La2ScZrP4 (space group P2/m) (with the lattice vectors of Y2ScZrP4) was studied in DFT (PBEsol), where its D(E) averaged from about 0.2 eV below to about 0.2 eV above E_F equals 0.240 states/eV per atom.

Within hybrid DFT (HSE06), MoSi2-type Ti2Pd (space group I4/mmm) (-2.25% strain applied along the [100] axis) is found to have a D(E) averaged from about 0.2 eV below to about 0.2 eV above E_F of 0.499 states/eV per atom, an average v_F of 5.409 10⁵ m/s, a strain-induced change in total energy of 4.996 meV per atom and a uniaxial stress σ (positive in tension) of -3.731 GPa.

Within OFR2, TaPt (space group Cmcm) is found to have a D(E) averaged from about 0.2 eV below to about 0.2 eV above E_F of 0.898 states/eV per atom and an average v_F of 3.291 10⁵ m/s.

Ti3Sn (space group Pm-3m) (+1% strain applied along the [111] axis) was studied in DFT (r2SCAN), where its D(E) averaged from about 0.2 eV below to about 0.2 eV above E_F equals 1.223 states/eV per atom, its strain-induced change in total energy equals 1.273 meV per atom and its uniaxial stress σ (positive in tension) equals 2.237 GPa.